First-principles data

| compound | case | theory | remark | result |
|---|---|---|---|---|
| clean (100) surface of TiN | reaction [C4H9S]* + Si2Cl6 → Cl* + [C4H9S]Si(SiCl3)Cl2 at a full inhibitor layer of butanethiol (bound by BuSH → C4H9S* + ½ H2; 5.6 per nm²), less one molecule per cell,, lateral cell area: 1.78 nm² | optB88-vdW//r²SCAN+rVV10 | not checked against measurements; the reference layer relaxed to a lower form | transition-state energy relative to the separated reactants 1.45 eV; energy barrier with respect to the adsorbed state 2.07 eV |
| dried amorphous SiO2 surface exposing strained Si sites (free OH density 1.4 nm⁻²) | reaction HfCl4 → HfCl3* + Cl* at a full inhibitor layer of (dimethylamino)trimethylsilane (bound by SiMe3(NMe2) → SiC3H9* + C2H6N*; 0.7 per nm²), lateral cell area: 1.45 nm² | HSE06-D3(BJ)//r²SCAN+rVV10 | not checked against measurements; one patch of a glass that a learned potential made; the slab has a lower form | transition-state energy relative to the separated reactants -0.27 eV; energy barrier with respect to the adsorbed state 0.80 eV; transition-state energy difference between the inhibited and uninhibited surfaces (inhibited − uninhibited, each at its best site) 0.83 eV; energy change of reaction from isolated reactants to adsorbed products -1.53 eV |
| bare Cu(111) | reaction C8H17S* + H2O → OctSH + OH* at a full inhibitor layer of 1-octanethiol (bound by OctSH → C8H17S* + ½ H2; 6.1 per nm²), 1.48 nm² cell | r²SCAN+rVV10 | this method missed its lab check on layers' densities and losses; a higher saddle may lie on the way; a lower path may exist | transition-state energy relative to the separated reactants 1.14 eV; highest energy barrier from a minimum lying on the path itself 0.83 eV |
| bare W(110) | reaction [C4H9S]* + MoF6 → F* + [C4H9S]MoF5* at a full inhibitor layer of butanethiol (bound by BuSH → C4H9S* + ½ H2; 6.1 per nm²), 1.48 nm² cell | optB88-vdW//r²SCAN+rVV10 | not checked against measurements; the top may be a constrained point on the way into the layer | transition-state energy relative to the separated reactants 0.97 eV |
| model native oxide of Mo: a-MoO3, 4.1 OH nm⁻² | reaction O-H* + Ru(tmm)(CO)3 → O-Ru(CO)3(tmm·H)* (Ru(tmm)(CO)3 = tricarbonyl(trimethylenemethane)ruthenium) at a full inhibitor layer of ethanol (bound by EtOH + OH* → C2H5O* + H2O; 3.4 per nm²), lateral cell area: 1.46 nm² | HSE06-D3(BJ)//r²SCAN+rVV10 | not checked against measurements; from a constrained structure, not a true saddle; one patch of a glass that a learned potential made | transition-state energy relative to the separated reactants 0.17 eV; energy barrier with respect to the adsorbed state 0.93 eV; transition-state energy difference between the inhibited and uninhibited surfaces (inhibited − uninhibited, each at its best site) 0.18 eV |
| a-HfO2 with an OH site density of 6.7 sites/nm² | reaction O-H* + HfCl4 → O-HfCl3* + HCl at a full inhibitor layer of 1-hexyne (bound by BuCCH + OH* → C6H9* + H2O; 5.0 per nm²), less one molecule per cell,, lateral cell area: 1.19 nm² | HSE06-D3(BJ)//r²SCAN+rVV10 | not checked against measurements; from a constrained structure, not a true saddle; one patch of a glass that a learned potential made; the true top may be higher | transition-state energy relative to the separated reactants -0.50 eV; energy barrier with respect to the adsorbed state 0.20 eV; transition-state energy difference between the inhibited and uninhibited surfaces (inhibited − uninhibited, each at its best site) 1.27 eV |
| Ru (0001), bare | reaction SiH(NMe2)3 → Si(NMe2)3* + H* (SiH(NMe2)3 = tris(dimethylamino)silane) at a full inhibitor layer of butanethiol (bound by BuSH → C4H9S* + ½ H2; 5.7 per nm²), lateral cell area: 1.57 nm² | r²SCAN+rVV10 | not checked against measurements; from a constrained structure, not a true saddle; the inhibitors move aside, over an unknown barrier | transition-state energy relative to the separated reactants 5.29 eV; energy barrier with respect to the adsorbed state 5.84 eV |